Computed values

Task: estimate the optB88-vdW result for the (110) surface of HfZr5Ru4 [P4/mmm] (9.1 Å film) (remark: doubtful: it includes the strain energy of another functional's geometry).
Answer: surface energy σ 2.06 J/m²